Relaxed structures from a DFT study of the reaction Nb-O + CH3OH → Nb-OCH3 + H-O of one molecule with one Nb-O bond in amorphous Nb2O5

They can include metastable forms, forms that only their symmetry keeps from distorting, and reference structures, such as a clean host or a free molecule. Many lattices were held, and may come from another functional. Learned potentials proposed many of the starting structures, and made any amorphous part.

A cell of the film after the reaction (1 C, 4 H, 30 Nb and 76 O atoms), relaxed in r2SCAN+rVV10:
111
Lattice="11.7496 0.6329 -0.6674 0.645 11.8443 -0.1247 -0.666 -0.1258 11.2873" pbc="T T T"
H 7.421 2.1 -0.2
Nb 10.422 3.765 0.025
O 1.97 0.975 0.095
O 3.262 9.454 0.095
Nb 5.372 5.574 0.25
Nb 11.534 10.734 0.345
Nb 6.512 11.896 0.282
O 4.708 1.557 0.422
O 11.818 6.742 0.476
O 11.299 2.109 0.571
O 9.047 4.923 0.696
O 8.137 10.618 0.779
O 3.955 4.276 0.857
Nb 8.623 8.745 1.093
O 10.594 9.237 1.1
O 4.449 6.872 1.227
O 6.637 4.843 1.315
Nb 3.084 8.185 1.341
O 7.332 7.498 1.527
O 5.556 10.938 1.532
Nb 3.75 2.634 1.664
O 1.364 10.837 1.803
Nb 1.14 0.857 1.948
O 6.989 1.049 1.915
O 11.172 4.204 1.873
O 10.479 11.844 1.896
O 1.907 2.886 1.991
Nb 8.221 5.798 2.216
O 9.67 7.2 2.188
Nb 11.712 7.552 2.258
O 1.448 7.998 2.313
Nb 8.79 11.677 2.501
O 3.11 0.661 2.571
O 3.979 9.128 2.747
O 8.402 9.775 3.103
O 4.797 2.851 3.185
Nb 4.484 10.864 3.199
O 9.017 4.842 3.613
O 6.804 6.155 3.628
O 0.714 1.48 3.718
O 0.717 5.504 3.743
Nb 0.699 3.402 3.84
O 11.533 8.626 3.927
O 6.014 10.73 4.174
O 8.621 12.026 4.409
O 2.589 3.679 4.534
O 2.981 10.831 4.528
O 11.361 4.044 4.737
Nb 4.291 3.114 5.042
Nb 7.705 9.954 4.981
O 7.136 8.305 5.314
Nb 9.584 4.236 5.409
O 5.36 4.657 5.402
Nb 6.304 6.308 5.379
O 3.678 1.284 5.464
O 6.085 2.099 5.649
O 8.843 2.576 5.578
O 4.699 7.312 5.565
Nb 11.259 9.176 5.689
O 9.557 9.831 5.709
O 8.186 5.739 6.011
Nb 7.552 1.196 6.191
O 10.624 7.343 6.164
O 0.595 10.143 6.172
Nb 2.456 10.498 6.246
O 7.18 11.168 6.442
O 2.931 8.734 6.582
O 3.659 3.199 7.051
O 10.158 4.74 7.111
O 4.289 10.96 7.072
O 1.556 0.418 7.329
Nb 3.372 1.201 7.333
Nb 9.476 6.593 7.411
Nb 4.174 7.478 7.45
H 6.12 3.809 7.543
O 8.846 0.463 7.579
O 3.243 5.805 7.607
O 5.936 6.471 7.557
O 8.267 8.002 7.746
O 7.262 2.152 7.994
O 0.454 8.367 8.142
O 5.624 8.859 8.187
Nb 6.013 10.748 8.217
O 4.918 0.871 8.283
C 6.505 3.277 8.413
Nb 2.937 4.205 8.622
O 11.157 1.825 8.66
O 2.384 2.168 8.915
O 10.703 7.024 8.912
H 5.692 2.922 9.04
H 7.163 3.931 8.988
O 8.245 5.823 9.019
O 3.139 8.012 9.048
O 7.698 11.085 8.961
Nb 7.053 7.17 9.08
O 1.763 10.603 9.144
Nb 8.239 0.815 9.305
Nb 1.043 0.725 9.508
O 1.377 4.706 9.481
Nb 1.524 8.796 9.615
O 4.239 4.416 9.851
O 5.282 10.883 10.021
O 8.728 2.543 10.185
O 11.005 4.465 10.254
O 5.655 6.548 10.306
O 9.968 11.701 10.421
O 6.592 1.152 10.598
O 7.832 8.251 10.57
Nb 0.115 5.626 10.729
O -0.027 9.124 10.927
O 1.459 7.004 11.001

A cell of the film with the gas or its products, at a minimum along the reaction's path (1 C, 4 H, 30 Nb and 76 O atoms), relaxed in r2SCAN+rVV10:
111
Lattice="11.7496 0.6329 -0.6674 0.645 11.8443 -0.1247 -0.666 -0.1258 11.2873" pbc="T T T"
O 10.701 11.963 -0.638
O 8.688 8.313 -0.49
O 1.919 0.997 0.106
Nb 5.543 5.828 0.155
O 3.301 9.561 0.156
Nb 10.6 4.032 0.333
Nb 6.631 12.03 0.34
O 4.85 1.711 0.503
Nb 11.648 10.836 0.542
O 11.828 6.817 0.607
O 11.383 2.274 0.774
O 9.235 5.213 0.855
O 8.265 10.711 0.886
O 4.206 4.427 1.014
O 6.817 5.09 1.215
O 4.518 7.016 1.188
Nb 8.743 8.841 1.242
O 10.712 9.354 1.315
Nb 3.163 8.3 1.417
O 5.712 11.085 1.619
Nb 3.949 2.819 1.778
O 7.38 7.675 1.764
O 7.173 1.197 1.881
Nb 1.266 1.028 2.032
O 2.091 2.989 2.021
O 1.464 10.999 1.957
O 11.292 4.347 2.13
O 10.563 11.935 2.115
Nb 8.243 5.978 2.336
O 9.744 7.327 2.383
Nb 11.815 7.647 2.401
O 1.53 8.104 2.421
O 3.219 0.758 2.631
Nb 8.846 11.788 2.6
O 4.097 9.23 2.795
O 8.433 9.912 3.24
Nb 4.547 10.978 3.277
O 4.912 2.912 3.399
O 9.077 4.925 3.711
O 6.783 6.091 3.707
O 0.893 1.66 3.854
O 0.887 5.605 3.85
Nb 0.82 3.533 4.123
O 11.588 8.633 4.077
O 6.061 10.907 4.28
O 8.589 12.129 4.547
O 3.046 10.899 4.601
O 2.69 3.797 4.737
O 11.439 4.215 4.97
Nb 7.685 9.999 5.093
Nb 4.376 3.152 5.229
O 6.999 8.363 5.249
Nb 9.574 4.327 5.47
Nb 6.281 6.362 5.458
O 3.69 1.337 5.612
O 8.895 2.623 5.622
O 5.471 4.645 5.618
O 4.56 7.181 5.553
O 9.531 9.885 5.804
Nb 11.192 9.103 5.853
O 6.112 2.136 6.024
O 8.185 5.769 6.062
O 0.598 10.131 6.236
Nb 7.63 1.247 6.295
O 10.605 7.356 6.321
Nb 2.402 10.546 6.296
O 2.945 8.792 6.622
O 7.157 11.152 6.611
O 3.72 3.217 7.231
O 4.228 11.02 7.234
O 9.981 4.683 7.304
O 1.498 0.476 7.39
Nb 4.111 7.454 7.432
Nb 3.355 1.229 7.47
O 8.245 8.104 7.519
Nb 9.345 6.546 7.64
O 5.952 6.681 7.553
O 3.177 5.774 7.662
O 8.458 0.574 7.886
H 6.297 4.398 7.949
O 7.783 2.932 8.15
H 8.546 3.55 8.055
O 5.352 8.89 8.208
O 4.985 0.931 8.336
O 0.387 8.478 8.29
Nb 5.953 10.794 8.301
C 6.627 3.662 8.679
O 10.924 1.708 8.835
Nb 2.947 4.24 8.756
H 5.875 2.9 8.856
O 2.299 2.207 9.003
O 10.717 7.075 9.008
Nb 7.038 7.876 9.018
O 8.157 6.21 9.071
O 3.036 7.979 9.084
O 7.379 9.858 9.071
O 1.762 10.679 9.223
Nb 0.897 0.749 9.558
H 6.934 4.146 9.605
Nb 8.455 1.206 9.705
O 1.439 4.798 9.666
Nb 1.537 8.845 9.714
O 4.319 4.544 9.909
O 5.267 11.049 10.109
O 6.816 0.81 10.329
O 5.711 6.885 10.271
O 11.132 4.541 10.386
O 8.744 2.865 10.552
Nb 0.139 5.745 10.849
O 1.45 7.14 11.112
O -0.005 9.248 11.083

A cell of the film with the gas or its products, at a minimum along the reaction's path (1 C, 4 H, 30 Nb and 76 O atoms), relaxed in r2SCAN+rVV10:
111
Lattice="11.7496 0.6329 -0.6674 0.645 11.8443 -0.1247 -0.666 -0.1258 11.2873" pbc="T T T"
O 8.655 8.327 -0.542
O 2.111 0.846 0.046
Nb 5.519 5.829 0.122
O 3.166 9.582 0.084
O 11.481 2.248 0.319
Nb 10.199 3.918 0.269
Nb 11.5 10.839 0.368
Nb 6.441 11.967 0.396
O 4.733 1.695 0.503
O 8.965 2.503 0.461
O 11.772 6.676 0.49
O 9.069 5.309 0.695
O 4.081 4.46 0.911
O 8.107 10.662 0.881
O 4.467 7.067 1.082
Nb 8.673 8.83 1.202
O 10.668 9.322 1.191
O 6.702 5.073 1.292
Nb 3.111 8.334 1.371
O 5.505 10.957 1.588
Nb 3.841 2.861 1.707
O 7.305 7.681 1.709
Nb 1.19 0.963 1.822
O 1.315 10.939 1.807
O 1.98 2.973 1.938
O 11.102 4.214 1.918
O 10.425 11.936 1.914
O 6.903 1.082 1.967
Nb 8.148 5.977 2.346
O 9.68 7.307 2.324
Nb 11.731 7.59 2.301
O 1.488 7.951 2.317
Nb 8.761 11.769 2.581
O 3.138 0.75 2.653
O 3.913 9.271 2.797
O 8.445 9.887 3.214
O 4.843 3.001 3.297
Nb 4.443 11.01 3.325
O 0.712 1.546 3.634
O 8.993 4.895 3.653
O 0.706 5.486 3.725
O 6.774 6.199 3.735
Nb 0.687 3.411 3.917
O 11.59 8.61 3.965
O 6.042 10.892 4.227
O 8.591 12.139 4.498
O 2.541 3.698 4.616
O 3.001 10.893 4.677
O 11.328 4.042 4.751
Nb 4.275 3.209 5.113
Nb 7.67 10.018 5.053
O 6.98 8.39 5.279
Nb 9.519 4.276 5.445
O 3.786 1.329 5.487
O 5.33 4.727 5.505
Nb 6.236 6.396 5.503
O 4.539 7.257 5.605
O 8.815 2.619 5.72
Nb 11.17 9.091 5.743
O 9.534 9.921 5.742
O 6.089 2.278 5.951
O 8.139 5.693 6.085
O 10.519 7.393 6.2
O 0.564 10.155 6.2
Nb 7.465 1.223 6.295
Nb 2.35 10.551 6.375
O 7.224 11.209 6.569
O 2.919 8.807 6.698
O 3.648 3.24 7.109
O 10.212 4.792 7.117
O 4.29 11.033 7.209
O 1.594 0.562 7.307
Nb 3.47 1.225 7.35
Nb 4.11 7.483 7.495
O 8.274 8.13 7.493
Nb 9.368 6.51 7.577
O 5.969 6.668 7.558
O 3.201 5.775 7.72
O 8.051 1.212 8.079
H 7.166 4.012 8.196
O 0.385 8.413 8.171
O 5.372 8.888 8.233
O 5.085 0.964 8.253
Nb 5.925 10.834 8.391
Nb 3.017 4.198 8.743
O 10.799 7.005 8.885
O 2.551 2.124 9.02
O 8.218 6.256 9.034
Nb 7.086 7.902 8.964
O 7.395 9.916 9.049
O 1.753 10.637 8.979
O 3.028 7.967 9.118
C 7.274 3.756 9.254
O -0.426 1.473 9.376
Nb 1.144 0.747 9.478
H 6.536 2.955 9.474
O 8.626 3.344 9.527
H 11.068 3.763 9.485
Nb 1.472 8.848 9.621
O 1.48 4.612 9.708
O 4.417 4.482 9.866
H 7.018 4.615 9.868
Nb 8.15 1.393 10.043
O 5.076 11.029 10.073
O 10.925 4.428 10.206
O 5.745 6.831 10.258
O 6.528 0.728 10.446
O 9.896 11.821 10.423
Nb 0.165 5.686 10.789
O -0.099 9.249 10.921
O 1.381 7.116 11.018

A cell of the film after the reaction (1 C, 4 H, 30 Nb and 76 O atoms), relaxed in r2SCAN+rVV10:
111
Lattice="11.7496 0.6329 -0.6674 0.645 11.8443 -0.1247 -0.666 -0.1258 11.2873" pbc="T T T"
O 2.105 0.726 0.034
O 3.152 9.568 0.084
Nb 10.088 3.761 0.216
O 11.522 2.25 0.26
Nb 5.386 5.669 0.342
Nb 11.485 10.803 0.342
Nb 6.383 12.085 0.434
O 9.077 2.281 0.488
O 11.729 6.664 0.457
O 4.569 1.758 0.636
O 8.945 5.174 0.752
O 8.051 10.749 0.861
O 3.947 4.48 1.122
O 10.575 9.282 1.084
O 4.455 7.08 1.159
Nb 8.587 8.89 1.193
Nb 3.063 8.336 1.373
O 6.598 4.988 1.487
O 7.293 7.655 1.633
O 5.42 11.025 1.595
Nb 1.177 0.912 1.777
O 1.306 10.896 1.794
Nb 3.764 2.837 1.927
O 1.87 2.95 1.929
O 11.039 4.169 1.866
O 10.449 11.861 1.922
O 6.868 1.12 2.037
Nb 11.68 7.556 2.244
O 9.641 7.331 2.283
O 1.406 7.976 2.26
Nb 8.169 5.957 2.355
Nb 8.761 11.785 2.553
O 3.093 0.809 2.734
O 3.846 9.293 2.801
O 8.431 9.88 3.15
Nb 4.437 11.011 3.327
O 4.971 2.916 3.377
O 0.631 1.487 3.612
O 9.027 4.973 3.696
O 0.659 5.478 3.688
Nb 0.656 3.344 3.793
O 6.784 6.281 3.76
O 11.587 8.643 3.913
O 6.032 10.812 4.208
O 2.597 3.635 4.436
O 8.63 12.108 4.469
O 11.373 4.034 4.722
O 3.037 10.898 4.732
Nb 7.705 10.03 5.04
Nb 4.284 3.218 5.142
O 7.127 8.39 5.392
O 3.819 1.344 5.537
Nb 9.62 4.285 5.454
O 5.288 4.791 5.498
Nb 6.288 6.402 5.529
O 8.858 2.637 5.637
O 4.691 7.408 5.749
Nb 11.267 9.189 5.666
O 9.59 9.913 5.715
O 6.121 2.332 5.956
O 8.173 5.783 6.116
O 10.583 7.394 6.132
Nb 7.51 1.262 6.234
O 0.607 10.172 6.223
Nb 2.443 10.568 6.439
O 7.239 11.214 6.503
O 2.983 8.821 6.777
O 3.607 3.283 7.123
O 10.202 4.806 7.133
O 1.612 0.577 7.325
O 4.303 11.056 7.283
Nb 3.516 1.229 7.405
Nb 9.464 6.68 7.446
Nb 4.226 7.571 7.649
O 5.997 6.538 7.668
O 8.302 8.12 7.779
H 7.534 4.087 7.919
O 3.329 5.848 7.881
O 8.146 1.215 7.961
O 0.462 8.342 8.115
O 5.151 0.979 8.229
O 5.676 8.9 8.371
Nb 6.108 10.828 8.409
H 6.465 2.879 8.677
Nb 3.016 4.207 8.781
C 7.205 3.665 8.87
O 10.815 7.041 8.861
O 1.72 10.62 8.944
O 2.597 2.097 9.064
O 8.367 6.023 9.121
O 7.725 11.134 9.138
Nb 7.105 7.317 9.182
O 3.137 8.079 9.194
O -0.383 1.522 9.355
H 10.984 3.762 9.436
Nb 1.157 0.747 9.462
H 6.719 4.426 9.473
O 8.326 3.138 9.601
Nb 1.457 8.849 9.606
O 1.408 4.558 9.654
Nb 7.925 1.168 9.954
O 4.302 4.352 10.05
O 10.78 4.42 10.148
O 5.223 11.082 10.104
O 5.723 6.567 10.369
O 9.886 11.798 10.478
O 6.28 1.277 10.658
O 7.782 8.412 10.653
Nb 0.132 5.641 10.759
O -0.084 9.23 10.867
O 1.386 7.051 10.994

A cell of the film after the gas was taken out (30 Nb and 75 O atoms), relaxed in r2SCAN+rVV10:
105
Lattice="11.7496 0.6329 -0.6674 0.645 11.8443 -0.1247 -0.666 -0.1258 11.2873" pbc="T T T"
O 8.747 8.316 -0.531
O 2.127 7.276 -0.166
O 1.969 0.977 0.107
Nb 5.61 5.806 0.156
O 3.287 9.571 0.169
Nb 10.57 4.071 0.287
Nb 6.523 12.006 0.397
O 4.767 1.688 0.512
Nb 11.613 10.825 0.476
O 11.345 2.272 0.644
O 11.856 6.787 0.598
O 9.227 5.268 0.813
O 8.193 10.664 0.89
O 4.17 4.441 0.961
O 4.548 7.02 1.147
Nb 8.741 8.808 1.218
O 6.813 5.056 1.302
O 10.724 9.351 1.295
Nb 3.195 8.295 1.422
Nb 3.883 2.849 1.744
O 7.379 7.655 1.704
O 5.633 11.046 1.66
O 7.067 1.151 1.922
O 1.403 10.993 1.915
Nb 1.221 1.015 1.966
O 2.031 2.996 2.001
O 10.506 11.973 1.992
O 11.233 4.32 2.072
Nb 8.261 5.961 2.361
O 9.744 7.333 2.381
Nb 11.82 7.647 2.399
O 1.565 8.047 2.425
Nb 8.82 11.753 2.553
O 3.149 0.733 2.666
O 4.059 9.247 2.831
O 8.456 9.867 3.236
O 4.84 2.957 3.358
Nb 4.489 10.989 3.359
O 9.07 4.895 3.706
O 0.814 1.623 3.784
O 0.812 5.567 3.85
O 6.845 6.185 3.759
Nb 0.751 3.49 4.085
O 11.61 8.638 4.074
O 6.055 10.886 4.312
O 8.621 12.106 4.482
O 2.605 3.795 4.723
O 3.019 10.878 4.674
O 11.387 4.117 4.91
Nb 7.723 9.998 5.063
Nb 4.306 3.209 5.19
O 7.043 8.378 5.332
Nb 9.534 4.287 5.504
O 5.406 4.7 5.548
Nb 6.297 6.376 5.51
O 3.707 1.35 5.572
O 4.593 7.236 5.607
O 8.817 2.616 5.667
O 9.546 9.898 5.821
O 6.087 2.215 5.887
Nb 11.186 9.048 5.864
O 8.189 5.7 6.115
Nb 7.486 1.206 6.214
O 10.57 7.352 6.304
O 0.598 10.132 6.285
Nb 2.382 10.532 6.383
O 7.269 11.234 6.599
O 2.956 8.789 6.713
O 3.753 3.229 7.2
O 10.173 4.715 7.238
O 4.292 11.029 7.239
O 1.564 0.508 7.389
Nb 3.428 1.233 7.438
Nb 4.152 7.455 7.492
O 6.003 6.675 7.581
O 8.324 8.072 7.586
O 3.257 5.759 7.729
Nb 9.38 6.431 7.709
O 8.155 1.273 7.996
O 5.073 0.957 8.3
O 0.432 8.421 8.282
O 5.404 8.885 8.253
Nb 5.961 10.826 8.363
O 11.069 1.74 8.76
Nb 3.074 4.204 8.81
O 2.425 2.187 9.018
O 10.791 7.025 8.992
Nb 7.092 7.887 9.006
O 8.177 6.141 9.085
O 3.091 7.95 9.148
O 7.425 9.918 9.056
O 1.828 10.642 9.146
Nb 1.005 0.732 9.532
Nb 1.567 8.828 9.707
O 1.593 4.759 9.778
Nb 8.301 1.262 9.868
O 4.501 4.467 9.907
O 5.2 11.04 10.107
O 11.114 4.535 10.336
O 5.782 6.859 10.296
O 6.678 0.824 10.476
O 8.584 2.956 10.521
O 9.979 11.779 10.539
Nb 0.204 5.718 10.861
O -0.002 9.246 11.035

A cell of the film with the gas or its products, at a minimum along the reaction's path (1 C, 4 H, 30 Nb and 76 O atoms), relaxed in r2SCAN+rVV10:
111
Lattice="11.3899 -0.5111 0.0413 -0.4884 11.5831 0.5263 0.0426 0.534 10.9137" pbc="T T T"
O 9.954 0.387 0.34
Nb 0.556 8.404 0.741
O 3.175 2.171 0.838
O 10.039 7.017 0.838
O 7.401 7.238 0.814
O 2.541 4.617 0.886
O 0.836 6.513 0.917
O 7.195 0.021 1.007
O -0.087 3.888 1.183
O 8.499 4.78 1.19
Nb 6.634 5.422 1.209
O 4.831 6.322 1.243
Nb 3.003 6.371 1.158
Nb 10.377 5.036 1.253
O 2.49 8.421 1.396
Nb 1.611 2.967 1.523
O 4.849 9.627 1.51
O 5.936 3.72 1.596
Nb 8.777 -0.205 1.833
O 8.802 9.587 1.757
O 5.391 1.17 2.333
O 0.645 1.401 2.376
O 0.141 8.944 2.519
Nb 5.19 10.924 2.87
O 8.933 1.249 3.008
O 10.562 5.388 3.099
O 6.753 5.911 3.124
O 2.668 6.323 3.081
O 3.15 10.669 3.244
Nb 5.575 2.833 3.296
O 2.024 3.529 3.272
O 8.868 7.729 3.494
O 6.996 10.35 3.612
O 4.552 4.374 3.782
Nb 0.401 0.591 4.017
Nb 10.44 8.587 4.034
O 9.838 10.447 3.969
O 7.188 2.909 4.158
Nb 2.839 4.981 4.327
Nb 7.451 6.873 4.535
O 2.237 0.842 4.58
O 4.407 1.983 4.576
O 5.764 8.217 4.595
O 9.949 3.464 4.754
O 0.704 10.266 4.812
O 4.926 10.748 4.837
Nb 8.825 1.999 4.862
Nb 2.694 10.546 5.026
O 10.541 0.929 5.125
Nb 10.647 5.263 5.05
O 1.071 5.352 5.1
O 7.712 0.333 5.204
O 8.669 5.732 5.272
O 10.864 7.233 5.268
Nb 6.705 10.197 5.606
O 3.751 6.162 5.671
O 8.113 8.667 5.673
O 3.106 8.79 5.66
Nb 4.715 7.787 6.101
Nb 3.478 1.635 6.179
H 0.771 3.654 6.207
O 3.092 3.791 6.252
O 6.478 6.643 6.301
O 1.333 1.738 6.641
O 8.201 2.419 6.683
O 5.342 2.177 6.779
O 3.279 11.388 6.751
C 0.625 2.931 6.994
O 5.457 9.459 6.978
H 10.96 2.166 7.095
O 10.596 4.871 7.061
O 10.336 9.271 7.249
H 1.066 1.081 7.336
O 7.763 10.235 7.515
Nb 3.576 5.09 7.577
Nb 8.615 8.392 7.566
O 5.438 4.591 7.672
O 2.032 6.395 7.795
O 1.452 9.615 7.835
Nb 6.695 2.482 7.889
H 1.02 3.346 7.932
O 4.624 6.921 7.95
O 8.599 6.456 8.001
O 3.276 1.634 8.229
O 6.834 0.595 8.319
Nb 6.582 6.086 8.34
O 0.086 0.468 8.483
O 7.658 4.234 8.537
Nb 9.581 4.64 8.563
O 6.937 8.137 8.616
Nb 1.966 7.993 8.715
Nb -0.157 10.115 8.888
Nb 6.342 10.274 8.884
O 9.947 2.75 9.054
O 3.217 4.149 9.131
O 9.369 8.822 9.337
O 0.294 8.129 9.523
O 4.555 9.898 9.546
O 5.547 2.61 9.604
Nb 10.976 1.381 9.794
Nb 3.768 2.355 9.877
O 10.328 5.33 10.036
O 6.354 5.893 10.149
O 3.062 7.655 10.178
O 1.675 10.042 10.291
O 1.113 2.567 10.408
O 7.386 10.149 10.352
O 3.855 0.459 10.598
O 10.763 9.79 10.947
Nb 3.521 10.236 11.078
Nb 8.747 8.948 11.272

A cell of the film with the gas or its products, at a minimum along the reaction's path (1 C, 4 H, 30 Nb and 76 O atoms), relaxed in r2SCAN+rVV10:
111
Lattice="11.3899 -0.5111 0.0413 -0.4884 11.5831 0.5263 0.0426 0.534 10.9137" pbc="T T T"
O 9.95 0.244 0.201
O 3.143 2.152 0.713
O 7.418 7.24 0.804
Nb 0.552 8.441 0.842
O 2.559 4.644 0.854
O 10.032 7.046 0.91
O 7.287 0.02 0.951
O 0.846 6.544 1.005
O -0.079 3.93 1.123
O 8.464 4.773 1.229
Nb 6.618 5.407 1.201
Nb 3.016 6.406 1.225
Nb 10.355 5.071 1.269
O 4.844 6.361 1.274
Nb 1.602 3.008 1.42
O 4.952 9.604 1.395
O 2.507 8.449 1.467
O 5.815 3.74 1.601
Nb 8.864 -0.205 1.787
O 8.922 9.536 1.873
O 5.469 1.166 2.246
O 0.749 1.514 2.537
O 0.11 9.019 2.604
Nb 5.266 10.922 2.762
O 9.047 1.234 2.985
O 10.525 5.346 3.113
O 6.672 5.817 3.142
O 2.733 6.315 3.13
O 3.262 10.682 3.062
O 2.062 3.621 3.179
Nb 5.5 2.812 3.268
O 8.707 7.566 3.343
O 7.057 10.339 3.557
O 4.567 4.322 3.942
Nb 10.14 8.567 3.923
O 7.136 2.841 4.095
O 9.884 10.458 4.105
Nb 0.388 0.723 4.166
O 4.144 1.842 4.345
Nb 2.793 4.928 4.361
Nb 7.383 6.778 4.523
O 5.815 8.187 4.595
O 4.98 10.708 4.733
Nb 8.783 2 4.837
O 9.964 3.432 4.771
O 1.01 10.716 4.832
Nb 2.909 10.399 4.877
O 7.662 0.314 5.15
Nb 10.605 5.259 5.092
O 1.042 5.368 5.132
O 10.77 7.292 5.134
O 10.357 0.852 5.316
O 8.627 5.66 5.267
O 1.636 1.535 5.375
O 3.155 8.658 5.42
O 8.207 8.613 5.598
Nb 6.762 10.155 5.551
O 3.735 6.15 5.72
Nb 3.432 1.654 6.09
Nb 4.755 7.727 6.113
O 3.074 3.793 6.252
O 6.446 6.585 6.302
H 0.807 3.609 6.423
O 3.141 11.379 6.525
O 5.364 2.264 6.564
O 8.134 2.436 6.638
H 10.736 1.381 6.762
O 5.463 9.469 6.906
O 10.527 4.954 7.08
O 10.425 9.191 7.271
C 0.672 3.208 7.417
O 7.795 10.209 7.449
O 10.794 2.026 7.527
Nb 3.559 5.079 7.596
Nb 8.694 8.424 7.553
H 1.46 2.509 7.678
O 5.411 4.594 7.713
Nb 6.624 2.541 7.791
O 2.045 6.354 7.9
O 1.55 9.531 7.881
O 8.575 6.508 7.98
O 4.628 6.94 7.972
O 3.221 1.586 8.085
H 0.672 4.035 8.132
O 6.782 0.596 8.198
Nb 6.579 6.136 8.357
O 7.627 4.293 8.462
Nb 9.542 4.695 8.627
O 6.94 8.16 8.602
Nb 1.968 7.97 8.819
Nb -0.097 10.136 8.948
Nb 6.362 10.294 8.851
O 3.177 4.048 9.093
O -0.366 11.969 9.054
O 9.393 8.845 9.353
O 5.523 2.56 9.532
O 9.784 2.975 9.478
O 4.594 9.886 9.485
O 0.315 8.121 9.617
Nb 10.902 1.455 9.666
Nb 3.753 2.256 9.8
O 10.238 5.524 10.057
O 6.35 5.883 10.164
O 3.149 7.783 10.269
O 1.664 10.051 10.345
O 7.421 10.193 10.335
O 1.012 2.557 10.421
O 3.9 0.393 10.494
O 10.762 9.769 11
Nb 3.56 10.149 11.046
Nb 8.749 8.977 11.277

A cell of the film after the reaction (1 C, 4 H, 30 Nb and 76 O atoms), relaxed in r2SCAN+rVV10:
111
Lattice="11.3899 -0.5111 0.0413 -0.4884 11.5831 0.5263 0.0426 0.534 10.9137" pbc="T T T"
O 10.017 0.443 0.398
O 7.421 7.236 0.848
Nb 0.554 8.376 0.755
O 3.134 2.129 0.889
O 2.58 4.591 0.948
O 0.845 6.486 0.912
O 10.047 6.996 0.873
O 7.263 0.035 1.056
Nb 3.028 6.357 1.103
O -0.05 3.848 1.182
O 8.516 4.76 1.211
Nb 6.65 5.408 1.242
Nb 10.391 5.006 1.264
O 4.85 6.329 1.267
O 2.516 8.414 1.354
O 4.92 9.698 1.389
Nb 1.621 2.956 1.634
O 5.936 3.72 1.607
O 8.838 9.602 1.78
Nb 8.858 -0.168 1.889
O 5.371 1.133 2.381
O 0.188 8.962 2.534
O 0.626 1.463 2.624
Nb 5.253 10.912 2.843
O 8.895 1.284 3.044
O 10.587 5.327 3.108
O 6.796 5.908 3.146
O 2.66 6.435 3.064
O 3.21 10.484 3.148
Nb 5.557 2.831 3.324
O 2.059 3.571 3.331
O 8.891 7.759 3.535
O 7.033 10.346 3.643
O 4.548 4.44 3.736
Nb 10.473 8.633 4.041
O 9.903 10.5 4.004
O 7.166 2.934 4.15
Nb 0.479 0.612 4.251
O 2.493 0.717 4.343
Nb 2.883 5.108 4.28
Nb 7.484 6.877 4.559
O 5.763 8.18 4.589
O 4.421 2.1 4.657
O 9.946 3.453 4.827
O 4.906 10.693 4.803
Nb 8.809 1.989 4.934
O 0.703 10.276 4.902
Nb 2.759 10.465 4.927
O 1.104 5.324 5.129
Nb 10.681 5.259 5.068
O 7.553 0.379 5.238
O 10.323 0.812 5.193
O 10.91 7.226 5.226
O 8.712 5.751 5.298
Nb 6.702 10.22 5.622
O 3.81 6.096 5.74
O 3.115 8.699 5.662
O 8.1 8.681 5.703
O 1.278 1.646 6.046
Nb 3.386 1.5 6.143
Nb 4.746 7.794 6.108
O 2.927 3.807 6.305
O 6.503 6.629 6.33
H 0.346 3.47 6.358
H 1.953 3.839 6.409
O 8.088 2.439 6.71
O 3.298 11.303 6.724
O 5.215 2.13 6.875
C 0.521 2.518 6.869
O 5.457 9.438 6.982
H 10.932 1.584 7.092
O 10.628 4.898 7.08
O 10.318 9.246 7.255
O 7.747 10.255 7.532
Nb 8.607 8.385 7.585
O 5.435 4.562 7.717
Nb 3.615 5.205 7.696
H 1.076 2.691 7.801
O 2.045 6.426 7.789
O 1.418 9.602 7.807
Nb 6.588 2.484 7.93
O 8.62 6.445 8.028
O 4.658 6.909 8.008
O 3.036 1.658 8.149
O 6.801 0.602 8.379
Nb 6.624 6.07 8.371
O 7.663 4.215 8.594
Nb 9.595 4.609 8.565
O 6.941 8.128 8.634
Nb 1.903 8.029 8.731
Nb -0.18 10.134 8.898
Nb 6.347 10.287 8.912
O 10.037 2.732 8.99
O 3.153 4.189 9.149
O 10.86 11.485 9.109
O 9.348 8.851 9.357
O 0.233 8.085 9.498
O 4.537 9.886 9.516
O 5.335 2.554 9.592
Nb 11.011 1.362 9.798
Nb 3.551 2.308 9.858
O 10.321 5.28 10.055
O 6.37 5.899 10.175
O 3.065 7.599 10.158
O 1.658 9.938 10.225
O 1.209 2.49 10.344
O 7.372 10.142 10.388
O 3.681 0.426 10.535
O 10.779 9.756 10.979
Nb 3.523 10.222 11.059
Nb 8.755 8.954 11.305
